DFT results

At the r2SCAN level, rhombohedral RbClF₆ [R-3m, No. 166] (lattice fixed to that of RbBrF₆) shows a lowest optical phonon at the zone centre (negative if imaginary) of -30.00 cm⁻¹, a mean electronic relative permittivity of 2.314, a long-wavelength refractive index (mean over directions) of 1.521 and a birefringence (extraordinary less ordinary index) of 0.029.
According to MACE-MPA-0 (machine-learned potential), MoCo5 [Cmmm] has a lowest optical phonon at the zone centre (negative if imaginary) of 126.8 cm⁻¹.
According to HSE06, orthorhombic ZrTa₂C₂ [Immm, No. 71] has a density of states within about 0.2 eV of the Fermi level of 0.257 states/eV per atom.
At the r2SCAN level, TiAu4 [I4/m] (-1.5% uniaxial strain along [100]) shows a lowest optical phonon at the zone centre (negative if imaginary) of 66.84 cm⁻¹.
At the r2SCAN level, orthorhombic Na₂CdCl₄ [Cmmm, No. 65] shows a density of 2.848 g/cm³, a mean distance to the nearest neighbour of 2.687 Å, a lattice constant a of 7.972 Å, a lattice constant b of 11.24 Å, a lattice constant c of 3.908 Å and a mean distance from the Cd site to its 6 nearest neighbours of 2.651 Å.
According to PET-OMat-S (machine-learned potential), orthorhombic ordered GaP₀.₇₅As₀.₂₅ [Pmm2, No. 25] has a formation energy of -0.4 eV/atom.
According to LDA, Ru2Pt3 [R-3m] (+2.4% biaxial strain in the (0001) plane, other dimensions held) has a density of states within about 0.2 eV of the Fermi level of 1.170 states/eV per atom.
At the HSE06 level, rhombohedral CdAlPSe [R3m, No. 160] (lattice fixed to that of ZnAlPSe) shows a calculated band gap of 2.6 eV.